DFT results

Task: estimate the DFT-PBEsol result for a sheet of ZrSnSe2S2.
Answer: calculated E_gap 0.00 eV

Task: estimate the HSE06@PBE result for WMo3Te8 in Pmm2 (+2% uniaxial strain along [001]) (remark: doubtful: the step to a band edge, which was taken from another method's bands, may not hold here).
Answer: calculated E_gap 1.09 eV